{"formula": "ordered Sn0.25Si0.75", "sg": "P3m1, No. 156", "case": "P = 2 GPa", "xc": "r2SCAN", "lattice parameter a [Å]": 3.991, "lattice constant c [Å]": 6.638, "density [g cm⁻³]": 3.682, "average nearest-neighbor distance [Å]": 2.403, "minimum first-shell distance around Si [Å]": 2.345, "longest Si–neighbour distance in the first coordination sphere [Å]": 2.583}
{"formula": "CaAl2Se4", "sg": "I422, No. 97", "xc": "r2SCAN", "lattice parameter a [Å]": 7.586, "lattice constant c [Å]": 6.173, "density [g cm⁻³]": 3.832, "average nearest-neighbor distance [Å]": 2.512}
{"formula": "cadmium monosulfide (CdS)", "sg": "P63mc, No. 186", "case": "P = 3 GPa", "xc": "PBEsol", "lattice parameter a [Å]": 4.059, "lattice constant c [Å]": 53.00, "density [g cm⁻³]": 5.075, "average nearest-neighbor distance [Å]": 2.485, "minimum first-shell distance around S [Å]": 2.485, "longest S–neighbour distance in the first coordination sphere [Å]": 2.486, "experimental value": "CdS (hexagonal, P63mc) at ambient pressure: density = 4.8 g/cm³"}
{"formula": "BaCaAg2Sn2", "sg": "Imm2, No. 44", "case": "-1.5% equibiaxial strain in (100)", "xc": "r2SCAN", "lattice parameter a [Å]": 4.972, "b [Å]": 7.828, "lattice constant c [Å]": 8.340, "density [g cm⁻³]": 6.452, "average nearest-neighbor distance [Å]": 2.985, "minimum first-shell distance around Sn [Å]": 2.828}
{"formula": "Hf2SnS2Se4", "sg": "P3m1, No. 156", "case": "-3% equibiaxial strain in (0001)", "xc": "r2SCAN+D3(BJ)", "lattice parameter a [Å]": 3.617, "lattice constant c [Å]": 18.62, "density [g cm⁻³]": 6.733, "average nearest-neighbor distance [Å]": 2.599, "minimum first-shell distance around Sn [Å]": 2.562, "longest Sn–neighbour distance in the first coordination sphere [Å]": 2.652}
{"formula": "NiAu3", "sg": "C2/m, No. 12", "xc": "PBEsol", "lattice parameter a [Å]": 4.901, "b [Å]": 2.830, "lattice constant c [Å]": 9.089, "density [g cm⁻³]": 17.40, "average nearest-neighbor distance [Å]": 2.671, "average distance between Ni and its 12 nearest neighbours [Å]": 2.725}
{"formula": "germanium(II) iodide (GeI2)", "sg": "R-3m, No. 166", "xc": "r2SCAN+rVV10", "lattice parameter a [Å]": 4.221, "lattice constant c [Å]": 20.84, "density [g cm⁻³]": 5.058, "average nearest-neighbor distance [Å]": 3.000, "average distance between Ge and its 6 nearest neighbours [Å]": 3.000}
{"formula": "ε-Ag3Sn", "sg": "Pmmn, No. 59", "xc": "r2SCAN", "remark": "doubtful: the k-mesh, or the interpolation on it, may be too coarse", "lattice parameter a [Å]": 4.821, "b [Å]": 6.005, "lattice constant c [Å]": 5.203, "experimental value": "a = 2.99, c = 4.81 Å (on the paper's own axes)"}
{"formula": "InGa2TeSe2", "sg": "P3m1, No. 156", "case": "+3.6% equibiaxial strain in (0001)", "xc": "r2SCAN+D3(BJ)", "lattice parameter a [Å]": 4.096, "lattice constant c [Å]": 24.25, "density [g cm⁻³]": 5.088, "average nearest-neighbor distance [Å]": 2.591, "minimum first-shell distance around Te [Å]": 2.668, "longest Te–neighbour distance in the first coordination sphere [Å]": 2.672}
{"formula": "YZrSn2", "sg": "Pm", "xc": "r2SCAN", "lattice parameter a [Å]": 4.256, "b [Å]": 4.263, "lattice constant c [Å]": 5.936, "density [g cm⁻³]": 6.895, "average nearest-neighbor distance [Å]": 3.002, "average distance between Zr and its 9 nearest neighbours [Å]": 3.224}
{"formula": "GdSnN", "sg": "P4/nmm, No. 129", "case": "P = 0.5 GPa", "xc": "PBEsol", "lattice parameter a [Å]": 4.041, "lattice constant c [Å]": 7.710, "density [g cm⁻³]": 7.649, "average nearest-neighbor distance [Å]": 2.532, "minimum first-shell distance around Sn [Å]": 3.125, "longest Sn–neighbour distance in the first coordination sphere [Å]": 3.125}
{"formula": "BaPtWO6", "sg": "P312, No. 149", "xc": "r2SCAN", "lattice parameter a [Å]": 5.294, "lattice constant c [Å]": 5.704, "density [g cm⁻³]": 7.345, "average nearest-neighbor distance [Å]": 2.022}